Q: What does HSE give for C incorporated on the N sublattice in wurtzite AlN [P6_3mc] (in its lowest form at each charge) (remark: not checked against measurements)?
A: The ε(0/-1) − E_VBM at ΔV/V = -1.5% (hydrostatic) is 1.687 eV, the ε(0/-1) − E_VBM at ΔV/V = +1.5% (hydrostatic) is 1.665 eV, the (0/-1) charge transition level above the VBM at -2% biaxial strain in the (001) plane is 1.875 eV, the (0/-1) charge transition level above the VBM at +2% biaxial strain in the (001) plane is 1.558 eV, the (0/-1) charge transition level above the VBM at -1% strain under uniaxial stress along [100], most favorable defect orientation is 1.709 eV and the (0/-1) charge transition level above the VBM at +1% strain under uniaxial stress along [100], most favorable defect orientation is 1.657 eV.

Task: estimate the HSE result for the complex formed by the O self-interstitial and an interstitial H atom in ferroelectric orthorhombic HfO2 (in its lowest form at each charge) (remark: not checked against measurements).
Answer: ε(-1/-3) − E_VBM at ΔV/V = -1.5% (hydrostatic) 4.311 eV, ε(-1/-3) − E_VBM at ΔV/V = +1.5% (hydrostatic) 4.283 eV, (-1/-3) charge transition level above the VBM at -2% biaxial strain in the (001) plane 4.261 eV, (-1/-3) charge transition level above the VBM at +2% biaxial strain in the (001) plane 4.281 eV, Fermi level above EV at which the stable charge state changes between -1 and -3, at -1% strain under uniaxial stress along [100] 4.250 eV and Fermi level above EV at which the stable charge state changes between -1 and -3, at +1% strain under uniaxial stress along [100] 4.335 eV

Q: What does HSE give for the complex formed by an interstitial F atom and As incorporated on the Si sublattice in 4H-SiC (in its lowest form at each charge) (remark: the pair may not be bound; not checked against measurements)?
A: The ε(+2/0) − E_VBM at ΔV/V = -1.5% (hydrostatic) is 0.492 eV, the ε(+2/0) − E_VBM at ΔV/V = +1.5% (hydrostatic) is 0.527 eV, the (+2/0) charge transition level above the VBM at -2% biaxial strain in the (001) plane is 0.574 eV, the (+2/0) charge transition level above the VBM at +2% biaxial strain in the (001) plane is 0.277 eV, the (+2/0) charge transition level above the VBM at -1% strain under uniaxial stress along [100], most favorable defect orientation is 0.467 eV and the (+2/0) charge transition level above the VBM at +1% strain under uniaxial stress along [100], most favorable defect orientation is 0.445 eV.

Q: What does HSE give for N on O's site next to a vacancy of O in beta-Ga2O3 [C2/m] (in its lowest form at each charge) (remark: its two charges lie on unlike sites or axes; not checked against measurements)?
A: The ε(+1/-1) − E_VBM at ΔV/V = -1.5% (hydrostatic) is 3.159 eV, the ε(+1/-1) − E_VBM at ΔV/V = +1.5% (hydrostatic) is 3.264 eV, the (+1/-1) charge transition level above the VBM at -2% biaxial strain in the (001) plane is 3.135 eV, the (+1/-1) charge transition level above the VBM at +2% biaxial strain in the (001) plane is 3.215 eV, the Fermi level above EV at which the stable charge state changes between +1 and -1, at -1% strain under uniaxial stress along [100] is 3.245 eV and the Fermi level above EV at which the stable charge state changes between +1 and -1, at +1% strain under uniaxial stress along [100] is 3.176 eV.

Q: What does HSE give for the complex formed by the N self-interstitial and an interstitial H atom in wurtzite GaN (in its lowest form at each charge) (remark: not checked against measurements)?
A: The ε(+1/0) − E_VBM at ΔV/V = -1.5% (hydrostatic) is 1.697 eV, the ε(+1/0) − E_VBM at ΔV/V = +1.5% (hydrostatic) is 1.717 eV, the (+1/0) charge transition level above the VBM at -2% biaxial strain in the (001) plane is 1.591 eV, the (+1/0) charge transition level above the VBM at +2% biaxial strain in the (001) plane is 1.574 eV, the (+1/0) charge transition level above the VBM at -1% strain under uniaxial stress along [100], most favorable defect orientation is 1.654 eV and the (+1/0) charge transition level above the VBM at +1% strain under uniaxial stress along [100], most favorable defect orientation is 1.676 eV.